Relaxed structures from a DFT study of these cases:
- a Se vacancy with added Cl near the interface of amorphous HfO2 on monolayer WSe2
- a Se vacancy near the interface of amorphous HfO2 on monolayer WSe2

They can include metastable forms and reference structures, such as a clean host or a free molecule. Learned potentials proposed many of the starting structures, and made any amorphous part.

A periodic cell (ClH8Hf50O104Se31W16, charge -3), relaxed in r2SCAN+rVV10:
210
Lattice="13.1978 0 0 0 11.4296 0 0 0 20.1295" pbc="T T T"
Se 5.358 0.559 1.29
Se 8.808 0.582 1.342
Se 8.684 6.305 1.433
Se 7.069 9.192 1.434
Se 2.021 0.567 1.513
Se 12.034 0.593 1.539
Se 3.714 3.394 1.523
Se 6.98 3.39 1.453
Se 10.388 3.446 1.462
Se 0.429 3.454 1.518
Se 5.322 6.286 1.492
Se 12.018 6.293 1.528
Se 0.443 9.155 1.549
Se 10.393 9.157 1.493
Se 2.077 6.301 1.568
Se 3.668 9.23 1.554
W 7.088 11.215 2.933
W 5.27 2.253 3.107
W 8.726 2.429 3.057
W 7.03 5.335 3.087
W 10.326 5.348 3.134
W 8.707 8.208 3.095
W 5.377 8.253 3.095
W 10.34 11.071 3.139
W 3.761 11.247 3.102
W 2.052 2.464 3.185
W 11.983 2.504 3.186
W 0.43 5.333 3.212
W 3.723 5.304 3.182
W 2.079 8.215 3.217
W 11.994 8.196 3.195
W 0.443 11.053 3.232
Se 6.988 3.323 4.68
Se 5.407 6.325 4.748
Se 7.037 9.305 4.658
Se 8.623 0.592 4.758
Se 3.76 3.321 4.835
Se 10.271 3.438 4.79
Se 8.645 6.301 4.772
Se 10.304 9.161 4.814
Se 3.796 9.287 4.782
Se 2.158 0.597 4.886
Se 11.955 0.595 4.857
Se 0.42 3.433 4.873
Se 2.097 6.283 4.863
Se 11.947 6.281 4.854
Se 0.434 9.145 4.893
Cl 5.693 0.36 6.16
H 2.982 5.914 6.989
H 5.889 6.672 7.026
O 5.49 3.494 7.329
H 8.488 7.153 7.306
H 0.378 0.374 7.505
O 3.543 6.153 7.745
O 0.135 10.89 7.732
O 0.937 2.111 7.807
O 10.951 2.574 7.846
O 6.159 6.367 7.908
O 8.415 7.797 8.026
Hf 5.973 1.724 8.083
O 2.817 9.435 8.233
O 4.017 1.04 8.468
O 13.077 5.072 8.537
O 7.986 1.406 8.562
Hf 12.682 3.185 8.634
O 1.041 7.713 8.577
Hf 5.019 4.745 8.752
O 11.94 8.685 8.954
Hf 2.375 1.943 9.143
O 10.683 6.431 9.083
Hf 2.994 7.566 9.129
Hf 0.667 9.699 9.132
O 3.176 3.836 9.176
O 6.003 11.243 9.206
Hf 4.054 10.551 9.345
Hf 9.93 2.071 9.379
Hf 10.019 8.296 9.354
O 5.01 8.574 9.376
Hf 6.826 7.55 9.491
Hf 12.745 6.727 9.596
O 8.77 3.793 9.658
O 9.896 11.276 9.744
O 2.067 0.001 9.845
O 5.798 3.023 9.794
O 8.13 9.25 9.912
Hf 7.817 11.285 9.963
O 11.833 1.383 10.212
O 6.487 5.603 10.21
O 0.846 3.006 10.258
O 4.038 6.077 10.269
O 11.286 3.67 10.372
O 1.603 6.275 10.638
Hf 9.917 5.222 10.655
O 2.257 9.066 10.659
O 8.814 7.075 10.784
Hf 2.39 4.423 11.015
O 13.059 10.595 10.96
Hf 7.292 3.33 11.053
O 8.38 1.478 11.186
O 3.147 2.143 11.188
O 13.117 8.057 11.24
O 10.505 9.028 11.266
Hf 11.186 11.169 11.325
O 11.584 6.091 11.447
O 4.229 10.786 11.426
O 6.39 7.898 11.625
Hf 12.655 2.703 11.808
O 7.056 10.526 11.764
Hf 5.243 6.109 11.915
Hf 1.705 11.011 11.879
Hf 8.452 8.791 12.113
O 8.889 4.359 12.183
Hf 1.723 7.768 12.165
O 6.276 1.948 12.382
O 0.902 4.266 12.418
O 3.797 4.686 12.409
Hf 4.368 1.323 12.472
O 6.374 4.5 12.524
O 3.819 7.831 12.514
O 11.213 1.337 12.645
Hf 5.281 9.409 12.643
O 0.732 1.258 12.679
Hf 11.701 7.686 12.697
O 9.362 10.685 12.926
Hf 7.632 0.551 13.193
O 1.373 9.51 13.197
O 2.936 0.194 13.413
O 11.79 3.753 13.356
O 0.438 7.13 13.643
O 9.746 8.086 13.562
O 5.586 11.322 13.677
O 7.17 8.968 13.762
O 11.936 9.521 13.761
O 8.572 2.269 13.872
O 3.662 2.5 14.033
Hf 7.843 4.243 13.964
Hf 0.047 5.074 14.149
O 7.983 6.245 14.139
O 5.236 6.322 14.09
Hf 10.553 2.426 14.241
O 11.44 6.221 14.195
Hf 1.836 1.539 14.498
Hf 4.242 4.384 14.451
O 2.642 5.633 14.565
O 4.817 9.022 14.651
O 0.655 3.131 14.849
Hf 10.237 10 14.818
O 10.501 0.596 15.133
O 6.201 3.87 15.073
Hf 6.642 7.566 15.131
Hf 0.342 9.341 15.143
O 7.682 0.016 15.173
O 9.603 4.288 15.181
Hf 9.749 6.497 15.209
Hf 3.507 7.321 15.244
O 1.147 11.263 15.465
Hf 5.601 10.755 15.618
O 2.176 8.696 15.783
O 10.165 8.322 16.02
O 11.469 2.623 16.116
O 13.143 5.163 16.158
O 11.928 10.174 16.21
O 5.178 7.135 16.427
O 2.244 2.097 16.5
O 7.933 6.846 16.486
O 4.179 4.016 16.55
O 6.671 9.366 16.619
O 6.024 1.151 16.714
O 13.099 7.868 16.671
O 3.963 11.104 16.809
O 8.081 2.879 16.884
Hf 0.207 3.216 16.919
Hf 8.218 0.799 17.042
O 2.936 6.557 17.035
O 9.546 10.662 16.999
Hf 11.387 0.588 17.072
Hf 6.144 3.389 17.073
O 10.174 5.849 17.156
Hf 10.066 3.741 17.283
Hf 1.912 0.133 17.413
O 0.042 1.186 17.613
Hf 1.703 7.984 17.821
O 9.927 1.673 17.948
Hf 12.391 6.159 17.864
Hf 10.635 8.996 17.883
O 6.425 5.127 18.041
Hf 3.162 3.128 18.116
O 11.877 4.126 18.164
Hf 4.699 6.438 18.225
O 1.375 9.925 18.28
O 1.365 3.771 18.394
Hf 8.121 6.402 18.373
Hf 5.021 0.525 18.502
O 7.261 0.034 18.612
O 8.813 8.387 18.633
Hf 6.981 9.405 18.628
O 5.167 2.612 18.664
O 3.06 1.138 18.795
O 11.475 10.684 18.778
O 8.952 4.537 18.931
O 0.806 6.597 18.869
O 6.414 7.462 18.901
O 11.373 7.533 18.867
O 3.589 8.031 18.921
O 3.556 4.979 19.136
H 4.076 8.874 19.148
O 5.149 10.041 19.068
H 12.318 10.625 19.248
H 2.645 5.307 19.279
H 8.454 3.971 19.544

A periodic cell (ClH8Hf50O104Se31W16, charge -3), relaxed in r2SCAN+rVV10:
210
Lattice="13.1978 0 0 0 11.4296 0 0 0 20.1295" pbc="T T T"
Se 5.388 0.558 1.27
Se 8.815 0.572 1.334
Se 6.995 3.385 1.432
Se 10.395 3.435 1.45
Se 8.703 6.295 1.421
Se 7.1 9.168 1.4
Se 2.039 0.562 1.494
Se 12.043 0.586 1.514
Se 0.436 3.448 1.5
Se 3.718 3.393 1.493
Se 2.093 6.298 1.55
Se 5.34 6.283 1.468
Se 12.034 6.281 1.519
Se 0.46 9.149 1.533
Se 10.411 9.149 1.475
Se 3.693 9.239 1.539
W 7.093 11.163 2.911
W 8.729 2.423 3.044
W 5.268 2.263 3.078
W 7.043 5.327 3.068
W 10.341 5.336 3.123
W 5.411 8.25 3.07
W 8.725 8.2 3.08
W 10.357 11.061 3.122
W 3.787 11.266 3.09
W 2.063 2.462 3.163
W 11.994 2.493 3.169
W 0.447 5.326 3.197
W 3.738 5.299 3.158
W 2.101 8.213 3.196
W 12.011 8.188 3.178
W 0.456 11.05 3.211
Se 8.627 0.573 4.73
Se 6.99 3.317 4.662
Se 5.421 6.323 4.725
Se 7.055 9.284 4.654
Se 11.969 0.587 4.84
Se 3.765 3.319 4.815
Se 10.283 3.424 4.777
Se 2.117 6.281 4.841
Se 8.659 6.291 4.757
Se 11.965 6.274 4.84
Se 10.323 9.153 4.8
Se 3.822 9.289 4.757
Se 2.169 0.597 4.868
Se 0.432 3.425 4.855
Se 0.456 9.141 4.873
Cl 5.702 0.35 6.15
H 2.972 5.932 6.964
H 5.876 6.65 7.006
O 5.462 3.489 7.319
H 8.463 7.153 7.282
H 0.347 0.386 7.496
O 3.515 6.153 7.739
O 0.106 10.904 7.733
O 0.913 2.129 7.807
O 10.953 2.548 7.861
O 6.137 6.352 7.894
O 8.385 7.797 8.002
Hf 5.954 1.719 8.071
O 2.789 9.441 8.225
O 3.992 1.04 8.45
O 13.061 5.094 8.521
O 7.97 1.396 8.555
Hf 12.667 3.213 8.639
O 1.016 7.723 8.575
Hf 4.991 4.739 8.743
O 11.915 8.692 8.944
Hf 2.354 1.948 9.136
O 10.657 6.441 9.059
Hf 2.971 7.571 9.117
Hf 0.641 9.709 9.127
O 3.146 3.841 9.18
O 5.978 11.247 9.2
Hf 9.989 8.307 9.329
Hf 4.033 10.552 9.333
Hf 9.914 2.053 9.387
O 4.984 8.575 9.352
Hf 6.799 7.542 9.47
O 8.752 3.78 9.64
Hf 12.714 6.743 9.586
O 2.042 0.006 9.834
O 5.774 3.018 9.781
O 9.878 11.25 9.756
O 8.094 9.243 9.888
Hf 7.799 11.277 9.95
O 6.461 5.589 10.2
O 11.761 1.378 10.297
O 0.812 2.997 10.267
O 4.016 6.085 10.255
O 11.274 3.68 10.366
Hf 9.891 5.224 10.623
O 1.579 6.284 10.639
O 8.772 7.069 10.75
O 2.231 9.078 10.654
Hf 7.269 3.325 11.037
Hf 2.352 4.428 11.016
O 13.035 10.606 10.962
O 8.375 1.473 11.176
O 3.121 2.131 11.181
O 13.089 8.066 11.233
O 10.468 9.011 11.247
O 11.547 6.104 11.426
O 4.214 10.783 11.415
Hf 11.151 11.141 11.372
O 6.355 7.893 11.601
Hf 12.62 2.695 11.831
O 7.041 10.518 11.753
Hf 5.215 6.104 11.902
Hf 1.682 11.033 11.862
Hf 8.417 8.769 12.092
O 8.858 4.372 12.152
Hf 1.694 7.779 12.154
O 6.258 1.93 12.346
O 0.866 4.281 12.418
O 3.758 4.696 12.405
Hf 4.355 1.312 12.454
O 6.333 4.481 12.517
O 3.787 7.834 12.501
Hf 5.251 9.397 12.64
O 0.727 1.276 12.685
Hf 11.666 7.69 12.685
O 11.227 1.286 12.75
O 9.35 10.69 12.906
Hf 7.615 0.546 13.169
O 1.336 9.533 13.19
O 2.921 0.193 13.402
O 11.769 3.746 13.376
O 9.712 8.069 13.527
O 0.415 7.147 13.646
O 7.124 8.946 13.738
O 11.875 9.558 13.698
O 5.577 11.32 13.673
O 8.531 2.275 13.841
Hf 7.828 4.252 13.939
O 3.663 2.5 14.016
O 7.964 6.25 14.107
O 5.211 6.324 14.075
Hf 0.028 5.084 14.159
O 11.426 6.221 14.178
Hf 10.511 2.432 14.269
Hf 4.249 4.382 14.444
Hf 1.845 1.554 14.491
O 2.635 5.618 14.587
O 4.769 9.018 14.654
Hf 10.184 10.054 14.816
O 0.671 3.159 14.857
O 6.207 3.885 15.069
Hf 6.629 7.551 15.126
Hf 0.305 9.404 15.082
O 7.711 11.35 15.139
O 9.587 4.284 15.157
Hf 9.732 6.503 15.182
O 10.242 0.669 15.289
Hf 3.476 7.306 15.26
O 1.173 11.26 15.455
Hf 5.614 10.729 15.606
O 2.046 8.617 15.783
O 10.141 8.353 15.956
O 11.486 2.617 16.111
O 11.903 10.302 16.067
O 13.134 5.204 16.18
O 5.165 7.105 16.416
O 2.258 2.095 16.492
O 4.194 3.993 16.534
O 7.935 6.808 16.458
O 6.695 9.323 16.582
O 6.057 1.131 16.662
O 12.876 8.016 16.826
O 3.977 11.083 16.802
O 8.11 2.862 16.857
Hf 0.224 3.225 16.916
Hf 8.286 0.784 16.964
Hf 11.388 0.592 17.142
Hf 6.175 3.399 17.068
O 10.201 5.842 17.116
O 2.924 6.582 17.065
O 9.595 10.611 17.137
Hf 10.071 3.734 17.277
Hf 1.946 0.147 17.409
O 0.065 1.201 17.609
Hf 1.673 8.01 17.836
Hf 10.805 8.915 17.803
Hf 12.366 6.118 17.935
O 9.946 1.689 17.994
O 6.428 5.132 18.038
Hf 3.195 3.128 18.11
O 11.881 4.096 18.183
Hf 4.721 6.477 18.242
O 1.374 9.956 18.301
O 1.396 3.79 18.375
Hf 8.156 6.417 18.358
Hf 5.075 0.511 18.473
O 7.301 0.048 18.55
O 5.205 2.601 18.641
O 8.878 8.353 18.566
Hf 7.091 9.419 18.578
O 11.682 10.579 18.719
O 3.102 1.137 18.78
O 8.969 4.538 18.912
O 0.805 6.614 18.88
O 11.289 7.43 18.942
O 6.455 7.487 18.874
O 3.586 8.089 18.889
O 5.232 10.036 19.033
H 12.596 10.486 19.039
O 3.595 4.985 19.121
H 4.097 8.921 19.113
H 2.681 5.306 19.26
H 8.474 3.976 19.532

A periodic cell (ClH8Hf50O104Se31W16, charge -2, net moment 1 μB), relaxed in r2SCAN+rVV10:
210
Lattice="13.1978 0 0 0 11.4296 0 0 0 20.1295" pbc="T T T"
Se 7.141 3.466 1.227
Se 8.719 0.526 1.376
Se 10.418 3.414 1.437
Se 8.698 6.32 1.416
Se 3.625 8.999 1.43
Se 7.043 9.123 1.432
Se 12.009 0.545 1.544
Se 2.008 0.574 1.525
Se 5.309 0.573 1.539
Se 0.439 3.405 1.534
Se 5.28 6.229 1.478
Se 12.009 6.264 1.536
Se 0.408 9.126 1.55
Se 10.358 9.133 1.503
Se 2.045 6.192 1.584
Se 3.95 3.241 1.915
W 8.687 2.449 2.975
W 7.018 5.332 3.015
W 3.67 10.866 3.046
W 7.015 11.043 3.008
W 10.308 5.311 3.116
W 5.34 8.183 3.088
W 8.678 8.184 3.12
W 11.965 2.459 3.19
W 0.389 5.275 3.239
W 2.034 8.134 3.204
W 11.96 8.172 3.201
W 0.447 11.028 3.228
W 10.31 11.037 3.151
W 1.988 2.489 3.284
W 3.703 5.352 3.268
W 4.747 1.617 3.793
Se 6.799 3.251 4.424
Se 8.585 0.604 4.718
Se 8.619 6.242 4.749
Se 6.98 9.205 4.729
Se 10.212 3.396 4.763
Se 5.44 6.29 4.759
Se 3.746 9.105 4.821
Se 10.276 9.138 4.835
Se 2.24 0.543 4.89
Se 11.943 0.55 4.86
Se 0.32 3.403 4.931
Se 2.013 6.273 4.904
Se 11.9 6.253 4.858
Se 0.412 9.119 4.887
Se 3.559 3.484 5.082
Cl 5.531 0.588 5.956
H 5.866 6.695 7.014
H 2.902 5.84 7.072
O 5.541 3.535 7.306
H 8.488 7.127 7.288
H 0.374 0.399 7.514
O 3.537 6.16 7.731
O 0.142 10.903 7.709
O 0.942 2.12 7.796
O 10.979 2.553 7.843
O 6.136 6.387 7.894
O 8.411 7.785 7.994
Hf 5.986 1.784 8.097
O 2.827 9.448 8.216
O 4.044 1.055 8.45
O 7.985 1.413 8.521
O 13.098 5.096 8.505
Hf 12.694 3.217 8.624
O 1.047 7.729 8.565
Hf 5.01 4.766 8.738
O 11.942 8.692 8.929
O 6.04 11.187 9.014
Hf 2.382 1.949 9.13
O 10.687 6.438 9.052
Hf 2.996 7.579 9.129
Hf 0.662 9.712 9.117
O 3.176 3.846 9.164
Hf 10.017 8.302 9.318
Hf 4.08 10.548 9.316
Hf 9.937 2.062 9.371
O 5.006 8.575 9.368
Hf 6.831 7.541 9.474
O 8.775 3.786 9.63
Hf 12.744 6.743 9.577
O 9.883 11.256 9.733
O 2.072 0.01 9.821
O 5.798 3.004 9.765
O 8.121 9.24 9.875
Hf 7.814 11.269 9.913
O 6.483 5.577 10.187
O 11.773 1.377 10.282
O 0.834 2.994 10.252
O 11.3 3.681 10.345
O 4.043 6.085 10.253
Hf 9.918 5.226 10.619
O 1.609 6.289 10.628
O 2.249 9.084 10.648
O 8.795 7.067 10.739
O 13.048 10.61 10.944
Hf 7.302 3.334 11.036
Hf 2.374 4.426 11.009
O 8.383 1.475 11.143
O 3.143 2.151 11.17
O 13.111 8.066 11.223
O 10.489 9.014 11.233
O 11.575 6.102 11.418
O 4.269 10.802 11.382
Hf 11.162 11.146 11.357
O 6.385 7.887 11.599
O 7.054 10.526 11.716
Hf 12.637 2.697 11.821
Hf 1.689 11.035 11.848
Hf 5.235 6.103 11.902
O 8.877 4.37 12.146
Hf 8.439 8.773 12.082
Hf 1.712 7.783 12.152
O 6.275 1.933 12.327
Hf 4.371 1.319 12.444
O 0.884 4.281 12.406
O 3.778 4.695 12.4
O 6.354 4.481 12.509
O 3.81 7.838 12.479
Hf 5.269 9.397 12.623
O 0.741 1.277 12.674
O 11.238 1.291 12.736
Hf 11.687 7.69 12.676
O 9.362 10.691 12.891
Hf 7.63 0.546 13.15
O 1.35 9.537 13.181
O 2.938 0.192 13.379
O 11.789 3.746 13.367
O 9.728 8.068 13.513
O 0.431 7.151 13.64
O 5.593 11.319 13.649
O 7.138 8.956 13.729
O 11.892 9.558 13.689
O 8.545 2.273 13.822
Hf 7.84 4.25 13.941
O 3.679 2.497 14.014
O 7.971 6.25 14.104
O 5.22 6.322 14.067
Hf 0.047 5.084 14.152
O 11.442 6.222 14.169
Hf 10.525 2.438 14.262
Hf 4.259 4.38 14.441
Hf 1.859 1.55 14.484
O 2.643 5.616 14.576
O 4.784 9.013 14.643
Hf 10.203 10.059 14.804
O 0.686 3.156 14.853
O 6.216 3.883 15.066
O 9.597 4.285 15.149
Hf 6.634 7.55 15.114
Hf 0.317 9.401 15.075
O 7.718 11.348 15.127
Hf 9.747 6.508 15.169
O 10.254 0.672 15.276
Hf 3.485 7.295 15.264
O 1.197 11.255 15.453
Hf 5.626 10.734 15.581
O 2.061 8.609 15.777
O 10.149 8.362 15.946
O 11.495 2.62 16.11
O 11.918 10.307 16.058
O 13.151 5.207 16.174
O 5.176 7.086 16.408
O 2.278 2.089 16.484
O 4.209 4.014 16.542
O 7.948 6.833 16.453
O 6.062 1.137 16.638
O 6.668 9.334 16.601
O 8.121 2.863 16.847
O 12.891 8.015 16.812
O 4 11.08 16.811
Hf 0.229 3.236 16.912
Hf 8.292 0.786 16.955
Hf 11.394 0.598 17.131
Hf 6.19 3.399 17.067
O 10.226 5.852 17.092
O 2.922 6.549 17.066
O 9.606 10.621 17.126
Hf 10.074 3.744 17.284
Hf 1.934 0.152 17.415
O 0.075 1.202 17.607
Hf 1.678 8.006 17.822
Hf 10.792 8.925 17.799
Hf 12.365 6.133 17.921
O 9.952 1.69 17.991
O 6.44 5.139 18.025
Hf 3.202 3.125 18.096
O 11.892 4.107 18.179
Hf 4.717 6.442 18.227
O 1.381 9.951 18.304
Hf 5.069 0.515 18.432
O 1.407 3.785 18.377
Hf 8.156 6.431 18.351
O 7.295 0.048 18.536
O 5.211 2.585 18.633
O 8.86 8.383 18.578
Hf 7.064 9.42 18.581
O 11.688 10.579 18.714
O 3.103 1.137 18.785
O 3.628 8.116 18.794
O 8.986 4.574 18.901
O 0.797 6.634 18.887
O 11.277 7.437 18.935
O 6.436 7.486 18.881
H 12.609 10.474 19.011
H 4.129 8.942 19.056
O 5.234 10.092 19.143
O 3.627 4.931 19.185
H 2.717 5.253 19.344
H 8.47 4.067 19.582

A periodic cell (ClH8Hf50O104Se31W16, charge -2, net moment 1 μB), relaxed in r2SCAN+rVV10:
210
Lattice="13.1978 0 0 0 11.4296 0 0 0 20.1295" pbc="T T T"
Se 5.386 0.574 1.304
Se 8.766 0.568 1.382
Se 6.995 3.405 1.43
Se 8.695 6.295 1.445
Se 7.078 9.153 1.417
Se 2.058 0.546 1.511
Se 12.031 0.577 1.519
Se 0.431 3.433 1.51
Se 3.71 3.396 1.488
Se 10.379 3.421 1.47
Se 5.331 6.285 1.477
Se 12.019 6.272 1.523
Se 0.447 9.139 1.537
Se 10.391 9.146 1.486
Se 3.685 9.219 1.534
Se 2.081 6.293 1.552
W 7.042 11.114 2.97
W 5.317 2.331 3.059
W 8.686 2.45 3.073
W 7.027 5.33 3.087
W 10.333 5.325 3.135
W 5.388 8.243 3.089
W 8.708 8.2 3.104
W 10.352 11.053 3.137
W 3.816 11.202 3.098
W 2.077 2.454 3.168
W 11.988 2.476 3.18
W 0.436 5.319 3.199
W 3.731 5.297 3.165
W 2.092 8.207 3.203
W 11.996 8.18 3.185
W 0.45 11.039 3.214
Se 8.625 0.569 4.737
Se 6.984 3.345 4.697
Se 5.401 6.318 4.742
Se 7.036 9.242 4.702
Se 3.776 3.319 4.809
Se 10.28 3.417 4.793
Se 2.102 6.272 4.844
Se 8.655 6.284 4.769
Se 11.959 6.266 4.848
Se 10.317 9.149 4.816
Se 3.807 9.264 4.784
Se 2.179 0.577 4.854
Se 11.969 0.575 4.852
Se 0.436 3.415 4.856
Se 0.443 9.133 4.879
Cl 5.699 0.373 6.122
H 2.907 5.87 7.029
H 5.833 6.681 7.029
O 5.461 3.49 7.31
H 8.466 7.122 7.303
H 0.351 0.392 7.513
O 3.518 6.154 7.726
O 0.112 10.901 7.718
O 0.912 2.13 7.8
O 10.957 2.545 7.856
O 6.127 6.359 7.895
O 8.386 7.788 8
Hf 5.95 1.723 8.08
O 2.795 9.441 8.212
O 3.99 1.039 8.435
O 7.968 1.396 8.542
O 13.064 5.095 8.505
Hf 12.667 3.217 8.641
O 1.02 7.723 8.567
Hf 4.99 4.739 8.744
O 11.918 8.691 8.935
Hf 2.354 1.949 9.131
O 10.659 6.441 9.052
Hf 2.975 7.574 9.116
Hf 0.64 9.708 9.123
O 3.144 3.844 9.172
O 5.979 11.245 9.182
Hf 9.991 8.308 9.327
O 4.986 8.577 9.349
Hf 4.032 10.551 9.327
Hf 9.915 2.054 9.385
Hf 6.802 7.542 9.475
O 8.755 3.781 9.633
Hf 12.716 6.743 9.579
O 2.043 0.007 9.825
O 5.773 3.014 9.773
O 9.879 11.25 9.751
O 8.095 9.243 9.88
Hf 7.801 11.276 9.942
O 6.468 5.58 10.197
O 4.024 6.087 10.249
O 11.756 1.381 10.303
O 0.812 2.996 10.264
O 11.278 3.684 10.359
Hf 9.894 5.226 10.617
O 1.585 6.285 10.631
O 2.236 9.078 10.643
O 8.775 7.071 10.748
Hf 7.272 3.333 11.032
Hf 2.351 4.427 11.014
O 13.038 10.609 10.956
O 8.377 1.477 11.165
O 3.123 2.134 11.172
O 13.093 8.068 11.224
O 10.471 9.012 11.243
O 11.55 6.106 11.419
O 4.214 10.787 11.408
Hf 11.153 11.14 11.372
O 6.358 7.892 11.597
O 7.045 10.52 11.744
Hf 12.62 2.696 11.833
Hf 5.217 6.104 11.898
Hf 1.685 11.039 11.856
O 8.858 4.372 12.146
Hf 1.696 7.78 12.147
Hf 8.421 8.771 12.088
O 6.262 1.934 12.337
Hf 4.358 1.318 12.447
O 0.866 4.282 12.416
O 3.758 4.699 12.401
O 6.333 4.482 12.518
O 3.788 7.836 12.494
Hf 5.25 9.4 12.629
O 0.732 1.28 12.683
Hf 11.671 7.691 12.678
O 11.234 1.28 12.761
O 9.354 10.694 12.903
Hf 7.618 0.55 13.159
O 1.34 9.538 13.184
O 2.925 0.198 13.397
O 11.771 3.746 13.378
O 9.716 8.074 13.525
O 0.42 7.149 13.64
O 7.124 8.951 13.731
O 11.879 9.563 13.688
O 5.58 11.324 13.659
O 8.535 2.276 13.837
Hf 7.833 4.254 13.934
O 3.668 2.504 14.013
O 5.212 6.328 14.069
O 7.969 6.253 14.099
Hf 0.031 5.086 14.158
O 11.43 6.225 14.175
Hf 10.514 2.43 14.271
Hf 4.255 4.386 14.439
Hf 1.85 1.559 14.486
O 2.641 5.619 14.588
O 4.768 9.023 14.645
Hf 10.193 10.058 14.807
O 0.677 3.164 14.86
O 6.214 3.893 15.07
Hf 6.628 7.55 15.109
Hf 0.311 9.416 15.07
O 7.707 11.35 15.133
O 9.591 4.287 15.158
Hf 9.736 6.509 15.176
O 10.217 0.674 15.311
Hf 3.474 7.311 15.254
O 1.183 11.264 15.455
Hf 5.618 10.734 15.587
O 2.04 8.618 15.785
O 10.141 8.362 15.953
O 11.493 2.616 16.114
O 11.906 10.316 16.053
O 13.137 5.21 16.182
O 7.934 6.818 16.448
O 5.167 7.111 16.408
O 2.266 2.096 16.492
O 4.2 3.998 16.535
O 6.691 9.327 16.573
O 6.06 1.14 16.65
O 12.867 8.027 16.839
O 3.988 11.084 16.803
O 8.118 2.867 16.864
Hf 0.228 3.232 16.917
Hf 8.298 0.788 16.951
Hf 6.18 3.399 17.064
O 10.199 5.851 17.117
O 2.925 6.588 17.065
Hf 11.392 0.592 17.151
O 9.599 10.611 17.166
Hf 10.079 3.738 17.273
Hf 1.947 0.152 17.409
O 0.072 1.204 17.613
Hf 1.674 8.016 17.836
Hf 10.813 8.915 17.799
Hf 12.365 6.127 17.935
O 9.953 1.696 18.003
O 6.433 5.133 18.041
Hf 3.201 3.127 18.102
O 11.885 4.104 18.186
Hf 4.724 6.478 18.228
Hf 8.16 6.42 18.34
O 1.377 9.962 18.312
Hf 5.082 0.509 18.449
O 1.403 3.785 18.383
O 7.301 0.051 18.539
Hf 7.097 9.421 18.547
O 5.213 2.597 18.646
O 8.877 8.352 18.578
O 11.715 10.567 18.716
O 3.109 1.136 18.784
O 8.98 4.548 18.918
O 0.808 6.619 18.885
O 6.455 7.491 18.874
O 3.594 8.092 18.893
O 11.288 7.433 18.953
H 12.648 10.458 18.975
O 3.597 4.989 19.123
H 4.112 8.925 19.101
O 5.244 10.045 19.057
H 2.678 5.307 19.23
H 8.463 3.969 19.499
